Simulation summary

PBEsol predicts that an Y_{Eu} center in melilite-type Eu2MgSi2O7 (substituted fraction x = 1/8) has a spin polarization near the Fermi level of 89.72 %, a net magnetic moment of the simulation cell (spin only) of 49.45 μB and a maximum site-projected spin moment of 6.798 μB.

r²SCAN predicts that a V_{Sr}^{0} center in monoclinic Sr2IrGaO6 [C2/m] (calculated in a cell of 30 atoms) (remark: doubtful) has a spin polarization near the Fermi level of -34.88 %.

r²SCAN gives a (110)-oriented slab of ordered MgZr0.5Ti0.5 (thickness of about 8 Å, with substitution of the outermost Mg by Ag) a spin polarization near the Fermi level of 15.40 % and a maximum site-projected spin moment of 0.996 μB.

PBEsol gives a Mg_{Au}^{0} center (site 1 of 4) in tetragonal Mg2MnAu9 [P4/mmm] (calculated in a cell of 24 atoms) a spin polarization near the Fermi level of -26.62 %, a net magnetic moment of the simulation cell (spin only) of 8.419 μB and a maximum site-projected spin moment of 4.045 μB.

HSE06 gives a Co_{Zr}^{0} center (14-fold site) in hexagonal Zr6CoSn2 [P-62m] (calculated in a cell of 27 atoms) a spin polarization near the Fermi level of 7.44 %, a net magnetic moment of the simulation cell (spin only) of 3.273 μB and a maximum site-projected spin moment of 2.087 μB.

r²SCAN predicts that a Vac_{O}^{0} center (next to 2 Hf) in trigonal Ba3Hf2VO9 [P-3m1] (calculated in a cell of 30 atoms) has a spin polarization near the Fermi level of 98.31 %, a net magnetic moment of the simulation cell (spin only) of 4 μB and a maximum site-projected spin moment of 1.378 μB.

r²SCAN gives a Co_{Pd} center (site 2 of 4) in tetragonal Pd9AgBi2 [P4/mmm] (substituted fraction x = 1/18) a spin polarization near the Fermi level of -4.99 %, a net magnetic moment of the simulation cell (spin only) of 2.009 μB and a maximum site-projected spin moment of 2.019 μB.

r²SCAN gives a Mn_{V} center in CsCl-type VRu (with 12.5% manganese) a spin polarization near the Fermi level of 54.34 %, a net magnetic moment of the simulation cell (spin only) of 8.373 μB and a maximum site-projected spin moment of 3.858 μB.

r²SCAN predicts that a Ni_{Co} center in tetragonal Y2RuCo [P4/mmm] (substituted fraction x = 1/8) has a spin polarization near the Fermi level of -26.38 %.

PBEsol predicts that cubic HfMnIrRh (110) [F-43m] (6.6 Å slab) (remark: doubtful) has a spin polarization near the Fermi level of 26.09 %.

HSE06 gives Mn substituting for Ru (site 2 of 2) in 6H-BaRuO3 [P63/mmc] (1 in 6) (remark: doubtful: the run may have ended in a false, metastable or unconverged electronic or spin state) a spin polarization near the Fermi level of -49.66 % and a net magnetic moment of the simulation cell (spin only) of 1 μB.

PBEsol predicts that tetragonal FePtCu2 (100) [I-4m2] (3.7 Å slab) (remark: doubtful) has a spin polarization near the Fermi level of -56.31 %.

PBEsol gives hexagonal UCoAl [P-62m] a spin polarization near the Fermi level of 48.41 % and a maximum site-projected spin moment of 0.953 μB.

HSE06 predicts that tetragonal Fe3PtNi2 (110) [P4/mmm] (5.5 Å slab) (remark: doubtful) has a spin polarization near the Fermi level of -47.03 %.

r²SCAN predicts that a Ba_{i}^{0} center in trigonal Ba3YFe2O9 [P-3m1] (calculated in a cell of 30 atoms) (remark: doubtful) has a spin polarization near the Fermi level of 42.89 %.

BEEF-vdW predicts that hexagonal TiBiSe2 [P-6m2] (remark: doubtful) has a spin polarization near the Fermi level of 11.10 %.

HSE06 gives tetragonal HoAu2 (001) [I4/mmm] (4.5 Å slab) a spin polarization near the Fermi level of 13.44 % and a maximum site-projected spin moment of 4.075 μB.

LDA predicts that hexagonal CrSnO2 [P63/mmc] has a spin polarization near the Fermi level of 49.22 % and a maximum site-projected spin moment of 3.043 μB.

PBEsol gives a (110)-oriented slab of PdNi2Zn3 (thickness of about 8 Å, with substitution of the outermost Ni by Mn) a spin polarization near the Fermi level of -26.89 % and a maximum site-projected spin moment of 3.470 μB.

rMGGAC predicts that a sheet of H2CoO2 [P-3m1] (3 layers) has a spin polarization near the Fermi level of -100 % and a maximum site-projected spin moment of 2.760 μB.

PBEsol gives orthorhombic RuCoCu2Al5 (010) [Imm2] (12.3 Å slab) (remark: doubtful) a spin polarization near the Fermi level of -5.15 %.

PBEsol predicts that a (110)-oriented slab of MgMnRhPt (thickness of about 9 Å, with substitution of the outermost Mg by Li) has a spin polarization near the Fermi level of 36.76 % and a maximum site-projected spin moment of 3.853 μB.

rVV10 predicts that a Mn_{Si} center in 1T-SiTe2 [P-3m1] (substituted fraction x = 1/9) has a spin polarization near the Fermi level of -2.93 % and a maximum site-projected spin moment of 2.806 μB.

r2SCAN+rVV10 gives tetragonal Y3Co2Ni (110) [P4/mmm] (4.7 Å slab) a spin polarization near the Fermi level of 2.38 % and a maximum site-projected spin moment of 1.472 μB.

r²SCAN predicts that the (100) surface of KMnTe2 [I-4m2] (6.4 Å film) (remark: doubtful) has a spin polarization near the Fermi level of 99.74 %.

PBEsol gives a Cu_{Fe} center in rhombohedral Fe2O3 [R-3c] (substituted fraction x = 1/16) a spin polarization near the Fermi level of -71.28 %, a net magnetic moment of the simulation cell (spin only) of 17 μB and a maximum site-projected spin moment of 1.054 μB.

PBEsol predicts that Ca4CoNiO6 [C2/m] (remark: doubtful) has a spin polarization near the Fermi level of -64.55 %.

HSE06 gives tetragonal VRu4Ge3 (100) [I4/mmm] (8.4 Å slab) (remark: doubtful) a spin polarization near the Fermi level of 1.20 %.

r2SCAN+rVV10 predicts that a neutral Co-on-Pd antisite in CoPdO3 [R-3] (40-atom cell) has a spin polarization near the Fermi level of 54.99 % and a maximum site-projected spin moment of 2.534 μB.

LDA gives a (100)-oriented slab of MnPd2Ga (approximately 8 Å in thickness, {110}-oriented in the parent tetragonal frame, indium in place of the outermost gallium) (remark: doubtful) a spin polarization near the Fermi level of -17.82 %.

HSE06 predicts that Cu substituting for Au in MnPd9Au2 [P4/mmm] (1 in 4) (remark: doubtful) has a spin polarization near the Fermi level of -31.91 % and a net magnetic moment of the simulation cell (spin only) of 13.83 μB.

PBEsol gives tetragonal Co3Zn (110) [P4/mmm] (5.3 Å slab) (remark: doubtful) a spin polarization near the Fermi level of -74.41 %.